With HSE06 hybrid DFT, we obtain for the (100) Al₂InSb₃ surface (No. 5) (20.0 Å thick film) an EA of 3.8 eV.

Calculations on the (100) AlAsB₂P₂ surface (No. 5) (5.1 Å thick film) with r2SCAN+SOC yield an EA of 4.9 eV.

Calculations on the (001) surface of MgZnS2 (Pnma) (20.6 Å film) with HSE06 hybrid DFT yield an EA of 3.1 eV.

In the lab, CuInS2 (chalcopyrite, I-42d) shows an electron affinity of 4.04 eV. With GGA-PBEsol, we obtain for the (100) copper indium sulfide surface (No. 62) (12.8 Å thick film) an EA of 4.9 eV.

With HISS, we obtain for the (11-20) AlInPSb surface (No. 156) (6.3 Å thick film) an EA of 4.2 eV.

With r2SCAN+D3(BJ), we obtain for a nanosheet of silicon monoselenide (No. 36) (thickness of 3 layers) an EA of 4.2 eV.

Calculations on the (11-20) CdMg₄Te₅ surface (No. 160) (6.8 Å thick film) with vdW-DF-C09 yield an EA of 3.3 eV.

Calculations on the (11-20) AlP₃ surface (No. 166) (10.6 Å thick film) with r2SCAN+rVV10 yield an EA of 5.0 eV.

Calculations on the (001) Ge₅Si surface (No. 4) (film thickness: 11.8 Å, termination: H) with HSE12 yield an EA of 3.4 eV.

Calculations on a nanosheet of NiPtS₄ (No. 10) (1L nanosheet) with rMS-RPBEl yield an EA of 5.2 eV.

Calculations on the (10-10) surface of LiF2H (R-3m) (5.2 Å film) with vdW-DF2 yield an EA of 2.7 eV.

With GGA-PBEsol, we obtain for the (101) surface of Rb2PoCl6 (I4/m) (11.9 Å film) an EA of 3.5 eV.